[r²SCAN+rVV10] Cd2Al3 (P-3m1): E_f = 0.09 eV/atom
[r²SCAN+rVV10] Sr3Ir4Sn4 (I-43m): E_f = -0.58 eV/atom
[DFT (r2SCAN)] Sc2OsIr (Fm-3m): E_f = -0.77 eV/atom
[DFT (r2SCAN)] GdAlSi (I41md): E_f = -0.66 eV/atom
[DFT (r2SCAN)] Na2(NO3)I (P2/c): E_f = -1.11 eV/atom
[DFT (PBE)] CsBa4Pt4Au (Cmc21), non-spin-polarized: E_f = -0.65 eV/atom
[DFT (r2SCAN)] Na3VO4 (Pnma): E_f = -2.35 eV/atom; vs observed: Na3VO4 (phase not stated): formation enthalpy -1756 kJ/mol, or -2.275 eV/atom (hexagonal)
[DFT (r2SCAN)] La2Ni2In (Cmmm): E_f = -0.45 eV/atom
[r²SCAN+rVV10] BeInF5 (P-1): E_f = -3.11 eV/atom
[DFT (r2SCAN)] Rb4P2S6 (C2/m): E_f = -1.08 eV/atom
[r²SCAN+U+rVV10] CrOCl2 (Immm): E_f = -1.39 eV/atom
[DFT (r2SCAN)] SrThAl4 (P6/mmm): E_f = -0.37 eV/atom